We ran DFT-r2SCAN on SrCa19 (P4/mmm) and found that its incompressibility is 18 GPa. When ZnIn3AsTe4 (No. 1) is calculated with r²SCAN+rVV10, the incompressibility is 35 GPa. When Y2Fe2B2C (No. 12) is calculated with DFT-r2SCAN, the incompressibility is 133 GPa. When Y8Ag2In (No. 12) is calculated with DFT-r2SCAN, the incompressibility is 52 GPa. When La2Pd4Zn5 (No. 69) is calculated with DFT-r2SCAN, the incompressibility is 99 GPa. When CuCrHfSe4 (No. 74) is calculated with DFT-r2SCAN, the incompressibility is 77 GPa. We ran r²SCAN+rVV10 on C10H8N2O6V2Zn (No. 2) and found that its incompressibility is 24 GPa. We ran DFT-r2SCAN on Nb5Pt (Cmmm) and found that its incompressibility is 199 GPa. When Ni3InSnS2 (No. 166) is calculated with DFT-r2SCAN, the incompressibility is 87 GPa. When Rb4In2S5 (No. 2) is calculated with r²SCAN+rVV10, the incompressibility is 22 GPa. When Nb5Ga2Sb (No. 140) is calculated with DFT-r2SCAN, the incompressibility is 179 GPa. When PbBi2Nb2O9 (Cmc21) is calculated with DFT-r2SCAN, the incompressibility is 66 GPa. We ran DFT-r2SCAN on Sr4Ta2O9 (No. 165) and found that its incompressibility is 107 GPa. When Cs3NaW2O8 (No. 164) is calculated with DFT-r2SCAN, the incompressibility is 27 GPa. We ran DFT-r2SCAN on SmPtGe (Pnma) and found that its incompressibility is 123 GPa. We ran DFT-r2SCAN on Ca2PtInO6 (No. 14) and found that its incompressibility is 160 GPa. We ran DFT-r2SCAN on Ta2Nb4W (No. 2) and found that its incompressibility is 199 GPa. We ran DFT-r2SCAN on Y3Mg3PtSi2 (P-62m) and found that its incompressibility is 81 GPa. We ran DFT-r2SCAN on Y3Cu4Sn2Si2 (No. 71) and found that its incompressibility is 101 GPa. When ErCu2In (Fm-3m) is calculated with DFT-r2SCAN, the incompressibility is 99 GPa. We ran DFT-r2SCAN on BaF3 (No. 166) and found that its incompressibility is 69 GPa. We ran DFT-r2SCAN on Mn4Co3 (No. 148) and found that its incompressibility is 170 GPa. We ran DFT-r2SCAN on Sc2Ru3Ir (No. 194) and found that its incompressibility is 214 GPa. We ran DFT-r2SCAN on MgRh6SiP3 (P-6m2) and found that its incompressibility is 222 GPa.